First-principles data

r²SCAN+U run on InCrSbO6 in P42nm, tetragonal finished: formation enthalpy = -1.84 eV/atom
r2SCAN run on Ag2ZnSiO4 in I-4, tetragonal finished: formation enthalpy = -1.60 eV/atom
r²SCAN+rVV10 run on LaBi5O9 in Cm finished: formation enthalpy = -1.70 eV/atom
r2SCAN run on Sr2VN3 in C2/c, monoclinic finished: formation enthalpy = -1.35 eV/atom
r2SCAN run on Ba3YIrO6 in R-3c, rhombohedral finished: formation enthalpy = -2.71 eV/atom
r²SCAN+rVV10 run on MgMn2O8 in P-3m1, trigonal finished: formation enthalpy = -1.50 eV/atom
r²SCAN+rVV10 run on Sr2Ca2As2O in I4/mmm finished: formation enthalpy = -2.01 eV/atom
r²SCAN+rVV10 run on Ba3LaYS6 in R-3c, rhombohedral finished: formation enthalpy = -2.50 eV/atom
r²SCAN+rVV10 run on Mg2ZnTe3 in Cc, monoclinic finished: formation enthalpy = -0.85 eV/atom
r2SCAN run on NaTmGeO4 in Pnma finished: formation enthalpy = -2.73 eV/atom
r²SCAN+U run on MnSnSb2O8 in Cmmm, orthorhombic finished: formation enthalpy = -1.81 eV/atom
r2SCAN run on beryl (Be3Al2Si6O18) finished: formation enthalpy = -3.08 eV/atom [measured: formation enthalpy = -9007 kJ/mol, or -3.2188 eV/atom (beryl, 298 K)]
r²SCAN+rVV10 run on C4H14CdCl2N2O5S in P21, monoclinic finished: formation enthalpy = -0.70 eV/atom
r²SCAN+U run on Sr5Cr5O14 in R-3m finished: formation enthalpy = -2.68 eV/atom
r2SCAN run on SrHf(BO3)2 in R-3, rhombohedral finished: formation enthalpy = -3.20 eV/atom
r2SCAN run on Gd3(BO3)S3 in P-1, triclinic finished: formation enthalpy = -2.83 eV/atom